sodium platinum germanide (NaPtGe) (space group Pnma); r²SCAN; mass density: 8.85 g/cm3; energy above the lowest-energy combination of other phases: -2 meV atom⁻¹; cohesive energy E_c: 4.07 eV/atom; total DOS at the Fermi energy: 0.29 per eV per atom
Sr2Pt7Ga12 intermetallic (space group P-6); r²SCAN; formation energy from the elements: -0.74 eV/atom
zirconium titanium oxide (Zr26TiO54) (space group Fm-3m), nonmagnetic calculation; r²SCAN; formation energy from the elements: -3.67 eV/atom
GdSeF (space group P4/nmm); r²SCAN; mass density: 7.71 g/cm3; energy above the lowest-energy combination of other phases: -5 meV atom⁻¹; cohesive energy E_c: 5.63 eV/atom
Sc9Al3O2 (space group P-3m1); PBEsol; rigidity modulus: 57 GPa; elastic modulus: 143 GPa
hafnium nitride (Hf2N) (space group Pnnm), nonmagnetic calculation; r²SCAN; incompressibility: 200 GPa
niobium silicide (NbSi) (space group Immm), (011) surface plane; r²SCAN; work function Φ: 4.50 eV
MgBeSi2P4 (space group I-4); r²SCAN; mass density: 2.36 g/cm3; energy above the lowest-energy combination of other phases: 54 meV atom⁻¹; cohesive energy E_c: 3.98 eV/atom
CdIn2GeN4 (space group I-42m), start: HSE06; GW (G0W0@HSE06); calculated band gap E_g: 1.47 eV
Y8C3O2 (space group C2/m), (110) surface plane; r²SCAN; E_surf: 1.17 J/m²
Pr2O2Te (space group I4/mmm); DD-r2SCANH (remark: 4f levels left out); offset of the lowest direct gap above the band gap computed with DD-r²SCANH: 0.61 eV
SrZnOSe (space group P63mc); r2SCAN+rVV10; flatness of the crystal's equilibrium form: 1; area-averaged γ of the equilibrium crystal shape (ECS): 0.77 J/m²